Simulation summary

Task: estimate the scalar-relativistic ωB97M-V result for the nitrogen–lead neutral-atom pair in isolation (lowest electronic state found, classical scattering, repulsive part of the potential, vs. center-of-mass energy) (remark: not checked against measurements).
Answer: σ<sub>m</sub> at 100 eV 3.19 Å², σ<sub>m</sub> at 300 eV 1.90 Å², σ<sub>m</sub> at 1000 eV 0.960 Å² and σ<sub>m</sub> at 3000 eV 0.454 Å²

Task: estimate the scalar-relativistic LDA result for the boron–aluminum neutral-atom pair in isolation (lowest electronic state found, classical scattering, repulsive part of the potential, vs. center-of-mass energy) (remark: not checked against measurements).
Answer: σ<sub>m</sub> at 100 eV 1.65 Å², σ<sub>m</sub> at 300 eV 0.802 Å², σ<sub>m</sub> at 1000 eV 0.316 Å² and σ<sub>m</sub> at 3000 eV 0.105 Å²

Q: What does scalar-relativistic r2SCAN give for the chlorine–calcium neutral-atom pair in isolation (lowest electronic state found, classical scattering, repulsive part of the potential, vs. center-of-mass energy) (remark: not checked against measurements)?
A: The σ<sub>m</sub> at 100 eV is 3.50 Å², the σ<sub>m</sub> at 300 eV is 2.00 Å², the σ<sub>m</sub> at 1000 eV is 0.900 Å² and the σ<sub>m</sub> at 3000 eV is 0.391 Å².

Task: estimate the scalar-relativistic MP2 result for the carbon–vanadium neutral-atom pair in isolation (lowest electronic state found, classical scattering, repulsive part of the potential, vs. center-of-mass energy) (remark: not checked against measurements).
Answer: σ<sub>m</sub> at 100 eV 1.85 Å², σ<sub>m</sub> at 300 eV 1.08 Å², σ<sub>m</sub> at 1000 eV 0.479 Å² and σ<sub>m</sub> at 3000 eV 0.191 Å²

Q: What does scalar-relativistic MP2 give for the sulfur–vanadium neutral-atom pair in isolation (lowest electronic state found, classical scattering, repulsive part of the potential, vs. center-of-mass energy) (remark: not checked against measurements; less sure, as one determinant describes the pair poorly)?
A: The σ<sub>m</sub> at 100 eV is 3.09 Å², the σ<sub>m</sub> at 300 eV is 1.87 Å², the σ<sub>m</sub> at 1000 eV is 0.891 Å² and the σ<sub>m</sub> at 3000 eV is 0.398 Å².

Task: estimate the scalar-relativistic Hartree-Fock result for the beryllium–boron neutral-atom pair in isolation (lowest electronic state found, classical scattering, repulsive part of the potential, vs. center-of-mass energy) (remark: not checked against measurements).
Answer: σ<sub>m</sub> at 100 eV 0.909 Å², σ<sub>m</sub> at 300 eV 0.368 Å², σ<sub>m</sub> at 1000 eV 0.115 Å² and σ<sub>m</sub> at 3000 eV 0.0300 Å²

Q: What does scalar-relativistic MP2 give for an isolated pair of neutral Mo and Ir atoms (lowest electronic state found, classical scattering by the repulsive part of the potential, by centre-of-mass energy) (remark: not checked against measurements; far from CCSD(T), as second order isn't enough)?
A: The σ<sub>m</sub> at 100 eV is 4.78 Å², the σ<sub>m</sub> at 300 eV is 3.29 Å², the σ<sub>m</sub> at 1000 eV is 1.97 Å² and the σ<sub>m</sub> at 3000 eV is 1.11 Å².

Task: estimate the scalar-relativistic ωB97M-V result for the oxygen–tungsten neutral-atom pair in isolation (lowest electronic state found, classical scattering, repulsive part of the potential, vs. center-of-mass energy) (remark: not checked against measurements).
Answer: σ<sub>m</sub> at 100 eV 2.71 Å², σ<sub>m</sub> at 300 eV 1.73 Å², σ<sub>m</sub> at 1000 eV 0.915 Å² and σ<sub>m</sub> at 3000 eV 0.446 Å²